First-principles data

O vacancy with added 2 F near the interface of SiO2 on the polar faces of 4H-SiC, 3.1 Å into the amorphous SiO2 from interface 1, the Si face (0001) of 4H-SiC against SiO2 by DFT (r2SCAN) (remark: one site in one model; shallow levels aren't counted; its depth differs with its charge) → stable charge state q for all Fermi levels in the 4H-SiC gap 0.00 e